Q: What does TASK give for an O vacancy with 2 N in place of 2 O beside it near the interface of amorphous HfO2 on monolayer WS2 (1.1 Å into the amorphous HfO2 from interface 1) (remark: one site in one model; one charge is only metastable; involves a charge at which two N have bonded as N2 or its anion; a nearby site is lower; a lower state of another sort isn't counted; the defect moves or rebonds away from this site; includes a wider rearrangement of the stack; the same calculation in HSE06 missed its lab check)?
A: The transition level above valence band of monolayer WS2 (+4/+3) is 1.85 eV.